Calculated properties

crystal & symmetry & theory & result \\
\hline
HgRuBa$_{2}$N & P4/mmm, tetragonal & DFT (r2SCAN) & a 5.813 Å; c 3.819 Å; calculated density 7.595 g cm⁻³; mean nearest-neighbour distance 2.622 Å \\
PdZn & Pmmn & DFT (r2SCAN) & calculated energy band gap 0.00 eV \\